First-principles data

titanium zinc aluminum carbide Ti4ZnAlC2 (space group P-6m2) by r²SCAN => average interband ε₂ between 800 and 2500 nm 26
ordered Hf0.5Ti0.5Mn (space group P4/mmm) by r²SCAN => average interband ε₂ between 800 and 2500 nm 20
intermetallic ScHf2Sn (space group Cmcm) by r²SCAN => average interband ε₂ between 800 and 2500 nm 33
intermetallic Pd2Au5Zn5 (space group C2/m) by r²SCAN => average interband ε₂ between 800 and 2500 nm 43
intermetallic Li2In (space group Cmcm) by r²SCAN => average interband ε₂ between 800 and 2500 nm 12
CsTlPbBi2 (space group I-4m2) by r2SCAN+rVV10 => average interband ε₂ between 800 and 2500 nm 18
intermetallic Zr6Ru5Pd (space group Immm) by r²SCAN => average interband ε₂ between 800 and 2500 nm 41
Pd3CuAl (space group Cmcm) by r²SCAN => average interband ε₂ between 800 and 2500 nm 34
yttrium tantalum carbide YTa3C4 (space group Cmmm) by r²SCAN => average interband ε₂ between 800 and 2500 nm 19
intermetallic ZrAuAl2 (space group Cmcm) by r²SCAN => average interband ε₂ between 800 and 2500 nm 30
intermetallic Zr2Ni3AuAl2 (space group P3m1) by r²SCAN => average interband ε₂ between 800 and 2500 nm 25
La3SeS2 (space group P-3m1) by r2SCAN+rVV10 => average interband ε₂ between 800 and 2500 nm 6.4
CuAu-type NbIr by r²SCAN => average interband ε₂ between 800 and 2500 nm 16
silver gold selenide AgAuSe2 (space group P21/c) by r²SCAN => average interband ε₂ between 800 and 2500 nm 19
intermetallic LaScRh (space group P4/nmm) by r²SCAN => average interband ε₂ between 800 and 2500 nm 25
Ca7Sb3N2 (space group I4/mmm) by r2SCAN+rVV10 => average interband ε₂ between 800 and 2500 nm 6.4
gadolinium silicide Gd5Si4 (space group Pnma) by r²SCAN => average interband ε₂ between 800 and 2500 nm 17
intermetallic LaZn2Al3 (space group P6/mmm) by r²SCAN => average interband ε₂ between 800 and 2500 nm 40
Zr2InN (space group Cmcm) by r²SCAN => average interband ε₂ between 800 and 2500 nm 34
UB2C (space group Pmma) by r²SCAN => average interband ε₂ between 800 and 2500 nm 30
intermetallic Ru2Al9 (space group P21/c) by r²SCAN => average interband ε₂ between 800 and 2500 nm 31
Zr6CON2 (space group R3) by r²SCAN => average interband ε₂ between 800 and 2500 nm 32
YCr2Si2C (space group P4/mmm) by r²SCAN => average interband ε₂ between 800 and 2500 nm 37
Y3NiGa3Sn2 (space group P-62m) by r²SCAN => average interband ε₂ between 800 and 2500 nm 23
Hf2ZrIrAu2Ga3 (space group Amm2) by r²SCAN => average interband ε₂ between 800 and 2500 nm 30
intermetallic Cu5AgAu4 (space group P4/mmm) by r²SCAN => average interband ε₂ between 800 and 2500 nm 7.4
intermetallic Sc8RhPt2 (space group C2/m) by r²SCAN => average interband ε₂ between 800 and 2500 nm 30
lanthanum platinum silicide La2Pt2Si (space group Immm) by r²SCAN => average interband ε₂ between 800 and 2500 nm 31
Sc3Si2 (space group P4/mbm) by r²SCAN => average interband ε₂ between 800 and 2500 nm 24
Ni8RhS8 (space group Fm-3m) by r²SCAN => average interband ε₂ between 800 and 2500 nm 26
lanthanum magnesium rhodium antimonide La2MgRh3Sb4 (space group P-4m2) by r²SCAN => average interband ε₂ between 800 and 2500 nm 22
titanium chromium indium carbide Ti3CrIn2C2 (space group P3m1) by r²SCAN => average interband ε₂ between 800 and 2500 nm 26